HCOOH* → HCO* + OH* on Ru(10-15) precovered with 8.9 O atoms/nm², 1.35 nm² cell / rev-vdW-DF2 (remark: not checked against measurements; the layer rearranges into a higher form than its reference, and a lower one may exist; the search may have missed a lower arrangement of the layer) / reaction energy at infinite separation of the adsorbed species: 0.26 eV
bare m-ZrO2(001) surface, ordered monolayer of the carboxylic acid C9H18O2 (R-COOH → RCOO* + H*, R = octyl, H* on a surface anion), 3.73 molecules per nm², 1 per cell / BEEF-vdW on rev-vdW-DF2 geometries (remark: not checked against measurements; the surface may rebuild to a lower form; includes a rearrangement of the surface) / energy of reaction per attached molecule starting from the unfunctionalised substrate and the gas (negative if downhill): -2.10 eV
rutile TiO2, Tc replacing Ti, charge -1, spin 1, about D2h symmetry, nucleus: O with 3 Ti at 1.92 to 2.02 Å, 3.5 Å from the atom with the most spin, mean of 4 alike / PBEsol on HSE06 geometries / isotropic hyperfine interaction with the oxygen-17 nucleus: 0.45 MHz / ¹⁷O anisotropic hfi parameter (A∥ − a)/2: -0.12 MHz / ¹⁷O quadrupolar coupling constant CQ: 1.09 MHz / site spin magnetisation (Voronoi-cell integration): -0.001 electrons
C1 W1 in P-6m2, interstitial Ge / RPBE on r2SCAN geometries (remark: not checked against measurements; it pushes an atom of C off its site) / solution energy of Ge relative to bulk Ge: 8.84 eV
a-InGaZnO4 at a low density of 5.24 g/cm³, O vacancy holding one H (charge 0; as H on metal; the missing O was bonded to 2 In and 1 Ga; nearest metals Ga at 1.9 Å, In at 2.3 Å, In at 2.4 Å, In at 2.9 Å and Ga at 3.2 Å) / LAK on r2SCAN geometries (remark: not checked against measurements; a learned potential made the glass; this form is never the stable one in HSE06) / square root of the second central moment of the full EPR spectrum due to In, Ga and H hyperfine interactions: 722.4 mT / RMS field spread σB of the whole In, Ga and H EPR hyperfine pattern about its center of gravity (largest single-nucleus contribution excluded): 16.1 mT / unpaired-spin participation ratio relative to the cell size (about 170 atoms): 0.032
elementary step *WF6 + *AlH3 → *WF5 + *AlH3F on the W(110) surface / harmonic transition-state theory on optB88-vdW//rev-vdW-DF2 (remark: the same calculation in rev-vdW-DF2 missed its lab check on barriers; an adsorbed state has a lower form, perhaps behind a barrier; the path may rise further; only an estimate, as no saddle converged) / log10 of the site-normalized forward rate constant in s⁻¹ at unit coverages, 200 °C: 9.6 / log10 of the site-normalized forward rate constant in s⁻¹ at unit coverages, 300 °C: 10.0 / log10 of the site-normalized forward rate constant in s⁻¹ at unit coverages, 400 °C: 10.2
diamond (C), substitutional Tc, net spin 1 μB at charge 0 and 0 μB at charge -1 / DD-r2SCAN (remark: such values missed their lab check) / vertical luminescence energy for conduction-band electron capture, initial defect charge 0: 2.42 eV / vertical defect-to-conduction-band transition energy, initial charge -1: 2.49 eV / vertical emission energy for radiative capture of a hole by the defect in charge state -1: 3.10 eV / vertical photoionization energy for hole emission from charge state 0: 3.16 eV
CH3OH adsorbed on Mo(110) precovered with 6.2 I per nm², 1.12 nm² cell / rev-vdW-DF2 / net Bader charge of the adsorbate: -0.05 e / adsorption-induced work function change: -0.27 eV / highest-frequency harmonic mode of the adsorbate: 3301 cm-1